Calculated properties

r2SCAN+rVV10 run on Zn₂O(CN₂) [P4̄m2] finished: E_f = -0.7 eV per atom
r2SCAN+U run on CrV₂O₅ [Cc] finished: E_f = -2.5 eV per atom
DFT-r2SCAN run on ZnInHfN3 [Pm] (remark: the magnetic order is undecided) finished: total magnetic moment per atom = 0.0 μ_B/atom
r2SCAN+DMFT at 600 K run on Sr8ScHfV6O24 [Pm-3m], double counting: following, bands: r2scan, kelvin: 600 finished: share of the density of states projected onto magnetic ions at the poorer gap edge in dynamical mean-field theory (0 if there is no gap or a wide band sets it) = 0.00 %
r2SCAN+rVV10 run on Rb₂SnO₂S [Cmcm] finished: total magnetic moment per atom = 0.0 μ_B/atom
r2SCAN+rVV10 run on Hf2PNS [P21/m] finished: mass density = 8.28 g/cc, signed distance to the hull of all other phases (positive above) = 105 meV/atom, E_coh = 6.61 eV per atom, electronic DOS g(EF) = 0.08 per eV per atom
r2SCAN+rVV10 run on ZrW₂O₇ [P2₁] finished: mass density = 7.94 g/cc, signed distance to the hull of all other phases (positive above) = 53 meV/atom, E_coh = 6.95 eV per atom, electronic DOS g(EF) = 0.07 per eV per atom
r2SCAN+rVV10 run on Fe₃Sb₂ [C2/m] finished: E_f = 0.1 eV per atom
DFT-r2SCAN run on Pd₃AgSe [Pa3̄] finished: mass density = 10.22 g/cc, signed distance to the hull of all other phases (positive above) = 4 meV/atom, E_coh = 3.73 eV per atom, electronic DOS g(EF) = 0.28 per eV per atom
DFT-r2SCAN run on Zn₂Ga₂O₅ [Cmcm] finished: volume per atom = 12 Å³/atom
r2SCAN+U+rVV10 run on YCoTiI₇ [C2/m] finished: volume per atom = 37 Å³/atom
DFT-r2SCAN run on Nb₄MnC₄(001) slab [I4/m] finished: work function Φ = 3.7 eV